Calculated properties

LAK on r2SCAN geometries predicts that SiGe (F-43m) with O on 3.12% of the Ge sites (7.3×10²⁰ cm⁻³) (ordered alloy, periodic array of neutral dopants, at the undoped r2SCAN lattice, site symmetry mm2, no spin-orbit coupling) (remark: not checked against measurements; other states lie between the host-like edges) has a theoretical doping-induced band gap change between the host-like band edges of 0.055 eV.

ωB97M-V//ωB97X-D3(BJ) gives the gas-phase dissociative electron attachment e⁻ + BMe2(OPh) → BMe2⁻ + OPh (remark: not checked against measurements) a reaction threshold energy from thermochemistry at 0 K of 5.05 eV.

a mean-field microkinetic model on r2SCAN+rVV10//rev-vdW-DF2 (worse than guessing on published processes) gives thermal ALD of Co on Co(0001) from Co(tmeda)Cl2, then AlH3(N(CH3)3) (doses: 10 Pa for 2 s then 100 Pa for 10 s, with 5 s purges, tmeda: tetramethylethylenediamine) (remark: this model missed its lab check; the model has no sink for the precursor's carbon, so any that stays limits growth; some by-products' volatility is assumed; saturation is unsure, as dense layers rebuild the surface; the cycles deposit an excess of the co-reactant's metal, off the film's composition, with solid AlN favoured; the co-reactant alone keeps depositing its own metal; the outcome rests on a by-product's vapour pressure, which is very unsure) a net Co growth per cycle at 300 °C of 12 atoms/nm².

ωB97M-V/SMD//B3LYP-D4 predicts that the first transition state in the aqueous cleavage of the Si-O bond of Si(OH)2-O in the ring Si(OH)2O(SiH2O) (a cluster model of strained SiO2) by F⁻ with NH4⁺ (3 further explicit waters, etchant at 1 mol/L, its parts already together, associative path; at this point: Si-F forms) has a Wiberg bond order between the central Si and the leaving O of 0.65, a q$_{IAO}$(central Si) of 1.89 e, an IAO charge q(O) of the leaving atom of -1.05 e and a bond order (Wiberg) of the nascent Si–F bond of 0.13.

r²SCAN gives a W–vacancy defect pair (W$_{\mathrm{Hf}}$–Va$_{\mathrm{O}}$) in monoclinic HfO$_{2}$ (on the O site with 3 Hf neighbours at a mean 2.08 Å, net spin 1 μB at charge +3 and 2 μB at charge +2) (remark: the spin is unsure; the pair isn't bound at some charges; the host also self-traps holes; such energies were too low in their lab check) a vertical PL energy, valence band hole captured by the defect at q = +2 of 1.25 eV and a vertical absorption energy for exciting a valence band electron to the defect at charge +3 of 3.17 eV.

r2SCAN+rVV10//rev-vdW-DF2 predicts that the balanced reaction Ru(PF$_{3}$)$_{5}$(g) + 15 HCHO(g) ⟶ Ru(s) + 15 HF(g) + 5 PH$_{3}$(g) + 15 CO(g) (remark: this method missed its lab check, putting depositions too far uphill) has a ΔG at 300 °C with each gas at 1 bar of -0.34 eV.

transition-state theory with Eckart tunneling on ωB97M-V//ωB97X-D3(BJ) gives the protonolysis reaction ZrCl$_{3}$I(g) + HI(g) → ZrCl$_{2}$I$_{2}$(g) + HCl(g) (remark: this method missed its lab check on rates) a log10 of the ratio of reaction rate to collision rate at 100 °C in the high-pressure limit of -9.7, a log10 of the ratio of reaction rate to collision rate at 200 °C in the high-pressure limit of -8.4, a log10 of the ratio of reaction rate to collision rate at 300 °C in the high-pressure limit of -7.5 and a log10 of the ratio of reaction rate to collision rate at 400 °C in the high-pressure limit of -6.9.

r²SCAN predicts that Ir at the Σ5 symmetric tilt grain boundary with [001] tilt axis and (310) GB plane in bcc Mo (one solute atom per 0.78 nm²) (remark: only its sign was checked against measurements) has a Rice-Wang change in cleavage work per impurity atom (negative when embrittling), impurity left in place on cleavage of -0.28 eV and a Δ(2γ_int), solute left at its as-cleaved site of -0.06 J/m².

LDA predicts that sphalerite-structure GaN:(Mg,Ta) with 8.33 at.% Mg and 4.17 at.% Ta relative to all cations (stress-free, one quasi-random Ga42Mg4Ta2N48 cell) (remark: not checked against measurements) has an E − E$_{wz}$ of 50.4 meV per formula unit.

HSE06 predicts that an Al–vacancy defect pair (Al$_{\mathrm{Ti}}$–Va$_{\mathrm{O}}$) in antiferrodistortive O$_{3}$SrTi (charge +2, spin 1/2, on the O site with 4 Sr and 2 Ti at a mean 2.49 Å, about C1 symmetry, nucleus: O with 2 Ti at 1.93 to 2.00 Å and 3 Sr at 2.60 to 2.81 Å, 2.89 Å from the atom with the most spin, mean of 2 alike) (remark: some of the distortion may be the host's own) has a ¹⁷O HFC principal value A$_{ii}$ (lowest in magnitude) of -0.80 MHz, an intermediate-magnitude principal value of the ¹⁷O hyperfine tensor of -0.81 MHz, a ¹⁷O principal hyperfine coupling constant (largest in magnitude) of -12.6 MHz and a core-polarisation term of the isotropic ¹⁷O HFCC of 3.31 MHz.

DD-r2SCAN predicts that substitutional Ni on the Al site in rhombohedral AlLaO$_{3}$ (R$\bar{3}$c) (net spin 0 μB at charge +1 and 1 μB at charge 0) (remark: such values missed their lab check) has a vertical emission energy for recombination of a conduction band electron with the defect in charge state +1 of 3.50 eV, a vertical photoionization energy for electron emission from charge state 0 of 5.93 eV, a vertical PL energy, valence band hole captured by the defect at q = 0 of 0.31 eV and a vertical absorption energy for exciting a valence band electron to the defect at charge +1 of 2.74 eV.

HISS predicts that V_O near the amorphous-Al$_{2}$O$_{3}$/SnO(001) interface (1.5 Å into the amorphous Al2O3 from interface 2, at a site bonded to 3 Al) (remark: one site in one model; shallow levels aren't counted) has a charge state stable throughout the band gap of SnO of 0.00 e.

ωB97M-V/C-PCM//B3LYP-D4 gives Si-O bond cleavage in Si(OH)F$_{2}$-OH by HF$_{2}$⁻ in aqueous solution (3 further explicit waters, etchant at 1 mol/L, associative path) (remark: this method missed its lab check) a free energy of the third transition state (Si-O bond breaking) with respect to the isolated reactants at 25 °C of 20.4 kJ mol⁻¹ and a ΔG(separated reactants → product complex) at 25 °C of -24.2 kJ mol⁻¹.

rev-vdW-DF2 predicts that P absorbed interstitially just under the (111) surface of Pt (2.1 P atoms/nm², most stable site up to 2.15 Å deep) (remark: this method missed its lab check on pure metals) has a P absorption energy E$_{abs}$ referenced to gas-phase PH$_{3}$ − 3/2 H$_{2}$ (negative values are exothermic) of -1.32 eV and an energy relative to adsorbed P of 1.12 eV.

DD-r2SCAN predicts that Ca on Al's site next to a vacancy of N in wurtzite AlN (P63mc) (in its lowest form at each charge) (remark: not checked against measurements) has a lowest principal value of the force dipole tensor at defect charge q = 0 (positive when it dilates the crystal) of 8.1 eV, an intermediate principal elastic dipole component, charge 0 (sign convention: positive = expansive) of 11.7 eV and a largest principal value of the elastic dipole tensor in charge state 0 (positive for lattice expansion) of 17.1 eV.

ωB97M-V//ωB97X-D3(BJ) gives the gas-phase dissociation SnH3(hmds) → SnH2(hmds) + H (hmds: bis(trimethylsilyl)amido) (remark: not checked against measurements) a bond dissociation energy D_0 of 3.12 eV.

TASK on r2SCAN geometries gives Zn$_{2}$SnO$_{4}$ (P$_{4122}$), with 6.25% of O replaced by H (3.1 × 10^21 cm^-3) (periodic array of neutral dopants, site beside 3 Zn and 1 Sn, at the undoped r2SCAN lattice, site symmetry 1, no spin-orbit coupling) (remark: not checked against measurements; its carriers are neither clearly free nor bound) a valence band edge shift due to doping (lowest split component) of -0.138 eV, a Bloch spectral weight of the lowest level of the split VBM of 23 %, a dopant-induced energy shift of the second-lowest-lying state split from the valence-band edge of 0.015 eV and a spectral weight of the second-lowest sublevel of the split valence band edge of 51 %.

RPBE on rescaled r2SCAN geometries predicts that a pair of carbon and nitrogen interstitials in cubic AlRu (Pm$\bar{3}$m) (CsCl type structure, 108-site supercell, 2.38 Å apart, sharing 1 host neighbour, C beside 2 Al and 4 Ru, N beside 2 Al and 2 Ru) (remark: not checked against measurements) has a pair binding energy (positive when binding is favorable) of -0.813 eV.

HSE06 on r2SCAN geometries predicts that an O atom (bonded to 4 In; 2.72 Å from the defect) at an O vacancy with one H 3.2 Å away (charge -1; as H on metal; the missing O was bonded to 4 In; the metals nearest to the vacant site are In at 1.8 Å, In at 1.8 Å, In at 2.4 Å, In at 3.8 Å and In at 3.8 Å) in amorphous indium gallium oxide with an atomic In:Ga ratio of 3:1 (remark: such values missed their lab check; a learned potential made the glass; metals trap two of the electrons, and in HSE06 such forms are almost never as stable as charge +1) has a ¹⁷O C_Q of 0.76 MHz.

r2SCAN+rVV10 gives the band of the rock of PH2 bonded to Si (one mode per cell) at the reacting site after the step PH3(g) → PH2* + H* (at the two atoms of one dimer (bare Si and bare Si)) on clean Si$_{0.75}$Ge$_{0.25}$(001)(2×1) (2.4 nm² cell) (remark: the product may have lower forms) a vibrational frequency in the harmonic approximation of 692 1/cm and a harmonic vibrational frequency upon H-to-D isotopic substitution of 510 1/cm.

rev-vdW-DF2 gives the band of the Si-O stretch of OH bonded to Si (the higher in wavenumber of 2 such; one mode per cell) at the reacting site after the step O-Hf(C5H5)2Cl* + H2O → O-Hf(C5H5)2(OH)* + HCl (earlier: HfCp2Cl2 binds at O-H and loses Cl as HCl) on α-cristobalite SiO2(101) with 4.9 single silanols per nm² (1.6 nm² cell) (remark: not checked against measurements; the product may have lower forms) an infrared band strength per cell for out-of-plane polarisation of 53 km/mol.

DD-PBE0 + transition-state theory with r2SCAN prefactors gives interstitial oxygen in amorphous indium zinc oxide (In:Zn = 1:3) (mean over sites) (remark: a learned potential made the glass; not checked against measurements; it may sooner change its charge at most sites; a lower hop is often missed) a log10 k$_{hop}$, O-O bond passing to a different O pair via the lowest barrier, k in s⁻¹, q = 0, 100 °C of -6.5, a log10 k$_{hop}$, O-O bond passing to a different O pair via the lowest barrier, k in s⁻¹, q = 0, 250 °C of -0.9 and a log10 k$_{hop}$, O-O bond passing to a different O pair via the lowest barrier, k in s⁻¹, q = 0, 400 °C of 2.3.

LDA + Landauer transport gives Co substituting for Sc at the Σ11 (113)[1$\bar{1}$0] symmetric tilt grain boundary of L1₂ Al$_{3}$Sc (1.81 solute atoms per nm²) (remark: the same calculation in r2SCAN missed its lab check on pure metals' clean boundaries; the functionals differ widely on the added resistance; what a magnetic solute adds depends strongly on the functional; the functionals differ on the solute's moment; may not be converged; its magnetic state is unsure) a RA_doped − RA_clean of 0.11 fΩ m², a resistance-area product of 1.83 fΩ m², a mean electron reflection probability of 51.2 % and an areal Landauer conductance of 0.2800 ×10¹⁵ S/m².

r2SCAN+rVV10 gives a single Ti adatom on Cu(100) under 3% of biaxial compression (remark: not checked against measurements) an adatom migration barrier for hopping in the most favourable direction of 0.343 eV.

r²SCAN gives an unsupported 1.13-nm-thick nanosheet with (112) faces, made of tetragonal AsNb (I4$_{1}$md) (10 atomic layers, unlike faces with the top one Nb-terminated, with 3.2 H atoms/nm² adsorbed in an ordered layer on the top face, 300 K, current along [1-10], by projection on atomic spheres) (remark: magnetic here, unlike the bulk, perhaps spuriously; functionals differ widely on its moments; very sensitive to the Fermi level) a ballistic conductance fraction on the H adatoms of 0.1 %, a layer-resolved ballistic conductance fraction (layer 1 from the top, Nb plane) of 30.4 %, a layer-resolved ballistic conductance fraction (layer 2 from the top, As plane) of 2.1 %, a layer-resolved ballistic conductance fraction (layer 3 from the top, Nb plane) of 11.9 %, a layer-resolved ballistic conductance fraction (layer 4 from the top, As plane) of 1.2 % and a layer-resolved ballistic conductance fraction (layer 5 from the top, Nb plane) of 9.2 %.

RPBE//rev-vdW-DF2 gives AlI adsorbed on the Cl-precovered (6.9 nm⁻²), Al/Rh-terminated RhAl(110) surface (1.01 nm² cell) (remark: the same calculation in rev-vdW-DF2 missed its lab check on clean surfaces; an adsorbed state may be short-lived) an E$_{ads}$ (negative if bound) of -2.71 eV and a weakening of adsorption relative to the clean surface (positive if weaker) of -0.01 eV.

LAK on r2SCAN geometries predicts that an O atom (bonded to 2 In and 2 Zn; 3.09 Å from the defect) at interstitial H (charge -1; as a hydroxyl; nearest metals In at 2.4 Å, In at 2.5 Å, Zn at 2.6 Å, In at 2.7 Å and In at 2.8 Å) in amorphous In-Zn oxide (In:Zn = 2:1) (remark: such values missed their lab check; a learned potential made the glass; it may ionize in a larger cell; metals trap two of the electrons, and in HSE06 such forms are almost never as stable as charge +1; includes a lasting rearrangement of the glass) has a ¹⁷O C_Q of -3.25 MHz.

ωB97M-V//ωB97X-D3(BJ) predicts that an intermediate minimum on the potential energy surface for the gas-phase ligand exchange TiHCl$_{3}$ + BH$_{3}$ → TiH$_{2}$Cl$_{2}$ + BH$_{2}$Cl (singlet, with both the old and the new bonds) (remark: not checked against measurements) has an enthalpy relative to the separated reactants at 298 K of -84.0 kJ mol⁻¹.

HSE06-D3(BJ) on r2SCAN+rVV10 geometries predicts that free-standing monolayer 1H-MoSe2 with one Se vacancy in the upper face (in a periodic sheet of 80 atoms) has a theoretical gap between the filled and empty levels at Γ of 1.60 eV.

LC-ωPBE-D3(BJ)/SMD//B3LYP-D4 predicts that Sc–O bond cleavage in Sc(OH)F(H$_{2}$O)-OSc(OH)$_{2}$(H$_{2}$O) (a cluster model of Sc$_{2}$O$_{3}$) by HF in aqueous solution (3 further explicit waters, etchant at 1 mol/L, a path on which the metal first binds the new group) (remark: this method missed its lab check; includes the metal's uptake of water; the metal may hold too few waters; forms with a further bridge, which can be much lower, were left out) has a ΔG$_{RC}$ relative to isolated reactants (T = 25 °C) of -86.6 kJ mol⁻¹, an activation free energy from the separated reactants to the first transition state (Sc–F bond formation) at 25 °C of -65.6 kJ mol⁻¹, a Gibbs free energy change from the separated reactants to the bond-intact intermediate bearing a new non-water ligand on the metal center at 25 °C of -126.5 kJ mol⁻¹, a G(TS2) − G(separated reactants) for the Sc–O bond-breaking step at 25 °C of -81.1 kJ mol⁻¹ and a ΔG(separated reactants → product complex) at 25 °C of -96.8 kJ mol⁻¹.

rev-vdW-DF2 gives the band of the Si-N stretch of NH2 bonded to Si (mixed with the motion of the slab's own bonds; 7 modes per cell) at the reacting site before the step N-H* + MoCl5 → N-MoCl4* + HCl on β-Si$_{3}$N$_{4}$(0001) with surface densities of 6.0 nm⁻² for NH$_{2}$ and 6.0 nm⁻² for NH (1.5 nm² cell) (remark: such values missed their lab check in r2SCAN+rVV10) an ω$_{harm}$ (intensity-weighted mean) of 809 1/cm.

r2SCAN+rVV10 gives polar orthorhombic (Pca21) HfO2 with Sc on 12.5% of the cation sites and compensating vacancies on 3.12% of the O sites ((111) film at -2% biaxial strain, one quasi-random Hf28Sc4O62 cell, uniform polarization reversal through the tetragonal structure) (remark: this method missed its lab check; includes an atom's hop to another site; the tetragonal structure is distorted; real films switch at far lower fields) a theoretical intrinsic coercivity from the steepest slope of the polarization-reversal path, forward of 25.4 MV/cm and a theoretical intrinsic coercivity from the steepest slope of the polarization-reversal path, backward of 21.1 MV/cm.